Computed values

- Sc5Rh2Al4 (Pbam, orthorhombic): r²SCAN D(EF) 0.48 per eV per atom
- Ag(O2)F (Cmcm, orthorhombic): HSE calculated VBM–CBM gap 2.31 eV
- BaI2F8 (I-4, tetragonal): r²SCAN volume per atom 19.3 A^3/atom
- K2Cu2(SO4)3 (P212121, orthorhombic): r2SCAN shifted to the HSE06 gap long-wavelength limit of the optical refractive index n∞ 1.60, ε_inf 2.56, refractive index at 589 nm 1.62, optical birefringence (λ → ∞) 0.052, Δn at 589 nm 0.060, νd 37
- RhIrP6 (C2/m, monoclinic): r²SCAN reflectivity (450 nm) 45 %, reflectivity (550 nm) 41 %, reflectivity (633 nm) 39 %, reflectivity (650 nm) 38 %
- MgZn2(AsO4)2 (P21/c, monoclinic): r2SCAN+SOC VB spin splitting 0.00 meV, linear spin-splitting coefficient for holes 0.00 eV Å, energy separation of the spin-split conduction bands 0.00 meV, CB spin-splitting coefficient α 0.00 eV Å
- BaPtZn2 (Cmcm, orthorhombic): r²SCAN G-modulus 22.2 GPa, elastic modulus (E) 58.6 GPa, Poisson coefficient 0.32, theoretical density 8.22 g/cm^3, bulk modulus B 53.1 GPa, universal anisotropy index (5G_V/GR + KV/KR − 6) 0.76
- Ba2VO4 (Pnma, orthorhombic): r2SCAN+U volume per atom 17.2 A^3/atom
- SrCa2Ag9 (R-3m): r²SCAN avg. Bader vol. (Sr) 20.2 Å^3, avg. Bader vol. (Ca) 15.3 Å^3, avg. Bader vol. (Ag) 23.3 Å^3
- BaMn(SO4)2 (P321): r2SCAN+U bulk modulus 32 GPa
- Ba8Pd4Pt (R-3m, rhombohedral): r²SCAN volume per atom 41.5 A^3/atom
- C20H17F5N2O2 (P1, triclinic): r2SCAN+rVV10 number of 2p electrons per nitrogen atom in filled states 3.7, occupied N 2p band centre relative to the VBM -2.84 eV, number of 2p electrons per fluorine atom in filled states 5.2, occupied F 2p band centre relative to the VBM -6.39 eV
- Na2H2P2O7·6H2O (C2/c): r2SCAN+rVV10 G-modulus 14.7 GPa, elastic modulus (E) 38.2 GPa, Poisson coefficient 0.29, theoretical density 1.98 g/cm^3, bulk modulus B 30.7 GPa, universal anisotropy index (5G_V/GR + KV/KR − 6) 0.40 [measured: density 1.85 g/cm³]
- Ba3Ga2Si3 (Cmcm, orthorhombic): r²SCAN wavelength of the reflectance dip 520 nm, reflectance at the dip minimum 39 %
- Tl3Nd2AcTe6 (C2/m, monoclinic): r2SCAN+rVV10 number of 6s electrons per thallium atom in filled states 1.9, occupied Tl 6s band centre relative to the VBM -5.07 eV, number of 6p electrons per thallium atom in filled states 1.0, number of 5d electrons per neodymium atom in filled states 1.9, number of 6d electrons per actinium atom in filled states 1.9, number of 5f electrons per actinium atom in filled states 0.4
- Li5PS4F2 (Amm2, orthorhombic): r²SCAN distance to the convex hull 53 meV per atom, E_coh per atom 3.79 eV/atom, theoretical density 2.15 g/cm^3
- ScZnInGa (Pmmm): r²SCAN ε2^inter(0.5 eV) 19, ε2^inter(0.75 eV) 20, ε2^inter(1 eV) 21, ε2^inter(1.25 eV) 28, ε2^inter(1.5 eV) 43, ε2^inter(2 eV) 36
- HfCoNiGa (F-43m): r²SCAN G-modulus 84.0 GPa, elastic modulus (E) 217 GPa, Poisson coefficient 0.29, theoretical density 11 g/cm^3, bulk modulus B 171 GPa, universal anisotropy index (5G_V/GR + KV/KR − 6) 0.49
- Ni15ZnGe4 (P4/mmm, tetragonal): r²SCAN D(EF) 0.54 per eV per atom
- LiSn2F5 (Cc): r²SCAN Li-site Vzz -0.089 ×10²¹ V/m², asymmetry parameter of the electric field gradient at Li 0.21, magnitude of the Li quadrupole coupling constant 0.087 MHz, highest NQR transition frequency for Li 0.044 MHz
- LaPd6Al12 (R-3m, rhombohedral): r²SCAN NN Pd–Al separation 2.48 angstrom, NN La–Al separation 3.26 angstrom
- B2 YZn (Pm-3m, cubic): r²SCAN bare plasma frequency ωpl 4.51 eV, Fermi-surface rms average of vF 4.32 ×10⁵ m/s, λ × ρ0 11.3 ×10⁻¹⁶ Ω m²
- TiIr (Cmcm, orthorhombic): r²SCAN E_f -0.95 eV/atom
- CaMgAu (P-62m, hexagonal): r²SCAN ε2^inter(0.5 eV) 112, ε2^inter(0.75 eV) 43, ε2^inter(1 eV) 24, ε2^inter(1.25 eV) 18, ε2^inter(1.5 eV) 20, ε2^inter(2 eV) 12